ωB97M-V//ωB97X-D3(BJ) predicts that the gas-phase dissociation MoCp2Cl⁻ → MoCpCl⁻ + Cp (remark: not checked against measurements) has a fragmentation energy at 0 K of 3.73 eV.
ωB97M-V//ωB97X-D3(BJ) predicts that the gas-phase dissociation SiEt(OMe)⁻ → SiEt + OCH3⁻ (remark: not checked against measurements) has a fragmentation energy at 0 K of 3.33 eV.
ωB97M-V//ωB97X-D3(BJ) predicts that the gas-phase dissociation TiCp(OMe)2⁻ → Ti(OMe)2 + Cp⁻ (remark: not checked against measurements; a ground state's spin is unsure; more diffuse functions might bind the anion more; the ion is at best metastable) has a fragmentation energy at 0 K of 2.21 eV.
ωB97M-V//ωB97X-D3(BJ) predicts that the gas-phase dissociation AlMeBr2⁺ → AlMeBr⁺ + Br (remark: not checked against measurements) has a fragmentation energy at 0 K of 1.10 eV.